crystal & symmetry & case & method & remark & result \\
\hline
TiRu & No. 221 & dissolved Sc, rich limits from the elemental reference phases or the onset of spontaneous vacancy formation, neglecting secondary compound phases & r2SCAN & this method missed its lab check; may not be converged with the cell's size; this route is in doubt & Q (V_Ru mechanism, equilibrium, Ru-rich, from the most stable site) 10.89 eV; Ti-rich equilibrium activation enthalpy of diffusion via V_Ru, with its most stable site as the zero of energy 5.80 eV \\
beta-Si$_{3}$N$_{4}$ & No. 176 & C on the Si site paired with Ti on the Si site, charge -3, spin 1/2, about C1 symmetry, nucleus: N with 2 Si at 1.67 Å and 1 Ti at 2.04 Å, 2.04 Å from the atom with the most spin & HSE06 & - & site-projected net spin of p character (PAW sphere) -0.006 electrons \\
RuCl2(CO)3 adsorbate on Al-terminated RuAl(100) bearing 3.7 Cl atoms nm⁻² & - & simulation cell of 1.07 nm² in the surface plane & rev-vdW-DF2 & the search may have missed a lower arrangement of the layer & Bader charge on the adsorbate (net) -1.71 e; work function change upon adsorption, ΔΦ -0.38 eV; highest unscaled harmonic adsorbate frequency ω$_{max}$ 2053 cm-1 \\
an extra Co atom in hydrogenated amorphous silicon carbonitride (SiCN:H) with 21% H & - & charge +1, mean over cells & r2SCAN & not checked against measurements; the glass is a bond-switching model; the guest binds to a flaw of the glass in some cells; the glass settles at the lowest site, which raises the barrier; a lower path may be missing & energy barrier to migrate 10 Å from the most stable site 2.79 eV \\
solid Fe(C11H19Si)2 (C11H19Si has SMILES CC1(C)C=C[C-]([Si](C)(C)C)C=C1) & - & molecular solid, P21/c, 8 f.u. per primitive cell & rev-vdW-DF2 & this method missed its lab check on differences between like compounds; this functional's sublimation energies depend on the pseudopotentials & static sublimation energy without vibrational contributions 127.1 kJ mol⁻¹; subl. enthalpy (298 K, ΔE$_{static}$ − 2RT approximation) 122.1 kJ mol⁻¹; static sublimation energy without molecular relaxation 131.4 kJ mol⁻¹; single-molecule energy change on optimisation in vacuo from the solid-state geometry -4.3 kJ mol⁻¹ \\
water-solvated hydrolysis of the Si–O bond in Si(OH)$_{2}$–O of the cyclic strained-SiO$_{2}$ model Si(OH)$_{2}$O(SiH$_{2}$O) & - & model with 3 extra explicit waters, reacting associatively in pure water & LC-ωPBE-D3(BJ)/SMD//B3LYP-D4 & this method missed its lab check; no saddle was found, so a constrained structure stands in for it & ΔG(TS3, Si–O cleavage) vs. separated reactants at 25 °C 31.9 kJ mol⁻¹ \\
ordered ZnSe$_{0.25}$S$_{0.75}$ & No. 215 & Ce on the Zn site, atomically ordered alloy & r2SCAN & the spin is unsure & unpaired-spin count for q = +2 0.0; unpaired-spin count for q = +1 1; unpaired-spin count for q = 0 2; Ce local moment for q = +1 (PAW sphere) 0.95 μB; Ce local moment for q = 0 (PAW sphere) 1.31 μB \\
Si & No. 227 & Cd on Si's site at the 30° Shockley partial, Burgers vector 1/6⟨112⟩, line along ⟨110⟩, glide plane (111), core structure: glide set, with its core atoms paired along the line, one defect per 15.4 Å of line & dielectric-dependent r²SCAN hybrid on r²SCAN geometries & the same calculation in r2SCAN missed its lab check & binding energy to the dislocation (positive = attractive) for a mid-gap Fermi level, charge state 0 at the core and -1 in the bulk 1.16 eV \\
α-cristobalite SiO2(101) with 4.9 single silanols per nm² & - & reaction O-AlBr2* + H2O → O-AlBr(OH)* + HBr (co-reactant's ligand exchange; following O-H* + AlBr3 → O-AlBr2* + HBr; the grafted Al is bonded to one O and one OH of the surface), 1.63 nm² cell & r²SCAN+rVV10 & the saddle covers only part of the step & TS bond length of the new H-Br bond 2.01 Å; TS bond length of the new Al-O bond 1.85 Å; TS bond length of the scissile O-H bond 1.03 Å; TS bond length of the scissile Al-Br bond 3.23 Å \\
BPSG with an atomic ratio B:P:Si = 3:2:14 (modeled as Si$_{28}$B$_{6}$P$_{4}$O$_{75}$) & - & reaction Si-O + HCl → Si-Cl + H-O of one molecule with one Si-O bond, at one 1.6 Å bond picked for a low product, with the attacked Si bonded to 4 O, and the leaving O to 1 B and 1 Si at an angle of 140° to the bond, in the product & r²SCAN+rVV10 & the glass is a bond-switching model & Si···O separation of the attacked centre and the leaving atom 4.87 Å; distance of the molecule's chlorine atom from the attacked silicon atom 2.02 Å; r(Cl_mol···H_transferred) 3.76 Å; O···H distance (leaving atom to transferred atom) 0.99 Å \\
gaseous AlF3(thf) & - & name: trifluoro(tetrahydrofuran)aluminium & binary-encounter-Bethe (BEB) theory on G0W0 levels//ωB97X-D3(BJ) & not checked against measurements & electron kinetic energy at the ionisation cross-section peak (E$_{peak}$) 93 eV \\
antipolar Pbca-ZrO$_{2}$ with 3.12% of the host cations replaced by gallium and 3.12% by vanadium & - & unstressed, disorder represented by a single Zr$_{30}$GaVO$_{64}$ quasirandom cell & LDA & not checked against measurements & energy relative to the polar o-phase (Pca2_1) -6.3 meV per formula unit \\
surface-fluorinated ($\bar{1}$11)-oriented monoclinic HfO$_{2}$ (fluorine areal density 18.3 nm⁻²) & - & surface Hf atom (bonded to 4 F and 4 O; 2.2 Å below the adsorbate-free surface's top heavy atom) beside intact adsorbed MoF6, coverage = 0.76/nm2 & r²SCAN+rVV10 & the surface is metastable, as it has a lower form; a bond of the surface opens & smallest bond length d(Hf–F) 1.89 Å; longest Hf–F bond length 2.22 Å; smallest bond length d(Hf–O) 2.10 Å; longest Hf–O bond length 2.43 Å \\
baddeleyite (ZrO$_{2}$) & - & Cl on the O site paired with Y on the Zr site, charge +1, spin 1/2, on the O site with 3 Zr at a mean 2.09 Å, about C1 symmetry, nucleus: O with 3 Zr at 2.04 to 2.18 Å, 2.65 Å from the atom with the most spin & r²SCAN on HSE06 geometries & this charge is never the stable one; in a test radical the isotropic part was over 25% off the all-electron value & ¹⁷O isotropic hyperfine coupling constant -11.5 MHz; electron–nuclear dipolar coupling constant T for ¹⁷O (A∥ = A$_{iso}$ + 2T) -10.6 MHz \\
W(110)/a-Al$_{2}$O$_{3}$/W(110) stack with 6.2 extra O atoms per nm² & - & O vacancy (1.4 Å outside the electrode's outer plane; nearest its centre are W at 1.9 Å, Al at 2.0 Å and W at 2.1 Å) in a stack & PBEsol on r²SCAN geometries & atoms' shifts narrowly missed their lab check; one small model of the interface; the stack has a lower, rebuilt form & defect-induced chemical shift of the oxygen 1s binding energy (initial state, one atom, higher-valued of 2 environments at 3.3 Å from the defect centre) 0.05 eV; defect-induced initial-state O 1s CLS of a single atom at 3.4 Å from the centre of the defect -0.03 eV; defect-induced initial-state Al 2p CLS of a single atom at 3.6 Å from the centre of the defect 0.00 eV; defect-induced initial-state W 4f CLS of a single atom at 3.6 Å from the centre of the defect -0.06 eV \\
bilayer of GaSe-type GaInSe2 (Se-In-Ga-Se from the bottom) on SnSe2 in AbC AbbA stacking & - & stacking order: bottom → top, anions: uppercase, in-plane lattices: strained to match & optB86b-vdW & not checked against measurements & VB edge position relative to E$_{vac}$ on the upper side -5.755 eV; CBM energy referenced to the top-surface vacuum level -5.126 eV \\
third transition state in the aqueous cleavage of the Si-O bond of Si(OH)3-OH by water (helped by HF) & - & 3 further explicit waters, etchant at 1 mol/L, associative path; at this point: H transfer & B3LYP-D4/C-PCM & - & r(Si–O_leaving) 1.818 Å; imaginary frequency magnitude 362 cm-1 \\
amorphous Ga-Zn mixed oxide with a molar Ga-to-Zn ratio of 5:1 & - & Ga atom (neighbours O at 1.84, 1.84 and 1.86 Å; H at 1.62 Å; nearest metal Ga at 3.05 Å; 1.62 Å from the defect) at an O vacancy with one H 2.2 Å away (charge -1; as H on metal; the missing O was bonded to 2 Ga and 1 Zn; the metals nearest to the vacant site are Ga at 1.6 Å, Ga at 1.7 Å, Zn at 2.4 Å, Ga at 3.0 Å and Ga at 3.1 Å) & LAK ΔSCF on r²SCAN geometries & not checked against measurements; a learned potential made the glass; metals trap two of the electrons; without the cell's charged background, about 0.2 eV higher per unit of positive charge & Ga 2p core-level shift (CLS) from the mean Ga binding energy in the pristine film 0.42 eV \\
h-BN & - & C on the N site paired with O on the N site, at the measured lattice, charge 0, atom: B with 1 C at 1.43 Å, 1 N at 1.43 Å and 1 O at 1.54 Å, 1.4 Å from the defect & r²SCAN ΔSCF & such values missed their lab check, which had only other elements & B 1s BE shift vs. pristine crystal -0.65 eV; initial-state contribution to the B 1s core-level shift relative to the perfect crystal -0.32 eV; final-state contribution to the B 1s core-level shift relative to the perfect crystal -0.33 eV \\
Cu & No. 225 & randomly placed Ta atoms on Cu sites, concentration of 12.0 per 100 host sites, no thermal vibrations, isotropic average & PBEsol + Kubo-Greenwood & - & ρ$_{res}$ 122 uOhm cm; ρ$_{res}$/c (c = defect concentration) 10 μΩ cm per % of sites \\
substitutional Mg on the Al site at the Σ3 (112)[1$\bar{1}$0] symmetric tilt grain boundary of CsCl-type IrAl & - & 1 solute atom per 0.88 nm² & RPBE & not checked against measurements & solute binding energy at the most stable site relative to a substitutional site in bulk IrAl, negative if bound 0.07 eV \\
rutile (TiO$_{2}$) & - & Fe on the Ti site, overall spin moment 4 μB when the defect charge is 0, 5 μB when it is -1 & HSE06 & depends on the cell's size; such barriers missed their lab check, and real ones can be far lower & classical electron capture barrier at charge 0 from the configuration coordinate diagram 0.36 eV \\
amorphous Ga-Zn oxide (Ga:Zn = 1:1) & - & Ga atom (neighbours O at 1.79, 1.85, 1.86 and 1.94 Å; nearest metal Zn at 3.01 Å), defect-free, quenched sample 6 & r²SCAN ΔSCF & not checked against measurements; a learned potential made the glass & Ga 2p core-level shift (CLS) from the mean Ga binding energy in the pristine film -0.06 eV \\
cubic diamond (C) & - & substitutional Ti, overall spin moment 0 μB when the defect charge is 0, 1 μB when it is -1 & DD-r²SCAN & such values missed their lab check & vertical PL energy, conduction band electron captured by the defect at q = 0 0.56 eV; vertical absorption energy for exciting an electron from the defect at charge -1 to the conduction band 1.41 eV; vertical PL energy, valence band hole captured by the defect at q = -1 4.18 eV; optical ionization energy (vertical) for hole detrapping from charge 0 5.03 eV \\
amorphous indium tin oxide (In:Sn = 5:1 in atomic ratio) with interstitial hydrogen & - & mean of the samples & HSE06 & a learned potential made the glass; not checked against measurements; the RPA puts such levels lower in energy; some of its traps are shallow in r2SCAN, and may ionise in a larger cell & trap depth below E$_{C}$ of the (+1/-1) level, with the energetically preferred site taken for each charge -1.10 eV \\
single interstitial Sn atom in a-Hf$_{41}$Si$_{11}$N$_{48}$ & - & inserted into the largest voids, then relaxed, average over sites & r2SCAN & this method missed its lab check; a learned potential made the glass; other atoms move most in some hops; single hops understate the barrier to diffusion & minimum single-hop barrier 1.17 eV; solution energy at the saddle point of the lowest-barrier hop, relative to bulk Sn 2.59 eV \\
initial complex of TiH$_{3}$I with BH$_{3}$ on the gas-phase ligand-exchange pathway to TiH$_{4}$ + BH$_{2}$I & - & S = 0 & PBE0-D3(BJ)//ωB97X-D3(BJ) & not checked against measurements & relative enthalpy at 298 K (vs. separated reactants) -264.7 kJ mol⁻¹ \\
amorphous oxide with a metal composition of In:Ga:Zn = 2:3:1 & - & Zn atom (neighbours O at 1.93, 1.95 and 2.18 Å; H at 1.60 Å; nearest metal Zn at 2.82 Å; 1.6 Å from the defect) at interstitial H (charge -1; as H on metal; nearest metals Zn at 1.6 Å, Zn at 1.8 Å, In at 2.6 Å, Ga at 3.1 Å and Ga at 3.4 Å) & HSE06 on r²SCAN geometries & such values missed their lab check; a learned potential made the glass; usually not the lowest form at this charge; includes a lasting rearrangement of the glass & electric quadrupole interaction constant C_Q(⁶⁷Zn) 30.2 MHz; EFG tensor asymmetry 0.40 \\
Ir(100) with adsorbed CHCHCCH(O)CH$_{2}$CH$_{2}$CC & - & - & r²SCAN+rVV10//rev-vdW-DF2 & the same calculation in rev-vdW-DF2 missed its lab check & ΔE$_{f}$ (vs. CH$_{4}$(g), H$_{2}$O(g), H$_{2}$(g)) 6.64 eV \\
SiC & No. 216 & strained along the (111) plane normal, no lateral cell relaxation & r2SCAN & - & separation of the silicon–carbon neighbours most extended by the load at 15% applied tensile strain 2.226 Å; separation of the silicon–carbon neighbours most extended by the load at 16.5% applied tensile strain 2.279 Å; separation of the silicon–carbon neighbours most extended by the load at 18% applied tensile strain 2.338 Å \\
cubic Y$_{2}$O$_{3}$ & - & Ni on the Y site, charge 0, spin 1/2, on the Y site with 6 O at a mean 2.28 Å, about Ci symmetry, nucleus: Ni with 4 O at 2.00 Å, part of the defect and with the most spin & PBEsol on HSE06 geometries & transition-metal guests' couplings missed their lab check; much of the isotropic part may be the PAW potential's error; the orbital term is left out, and may be large & isotropic ⁶¹Ni hyperfine interaction 4.33 MHz \\
amorphous oxide with a metal composition of In:Ga:Zn = 1:2:1 & - & O atom (bonded to 1 In, 1 Ga and 2 Zn; 2.87 Å from the defect) at interstitial H (charge -1; as a hydroxyl; nearest metals In at 2.5 Å, Zn at 2.6 Å, In at 2.7 Å, In at 2.7 Å and Zn at 2.8 Å) & r2SCAN & not checked against measurements; a learned potential made the glass; it may ionize in a larger cell; metals trap two of the electrons, and in HSE06 such forms are almost never as stable as charge +1; includes a lasting rearrangement of the glass; without the cell's charged background, about 0.2 eV higher per unit of positive charge; with the core hole its sign may differ & initial-state contribution to the O 1s binding energy shift from the average over O atoms in the defect-free film 0.20 eV; initial-state O 1s core-level binding energy shift relative to the same atom in the defect-free structure 0.01 eV \\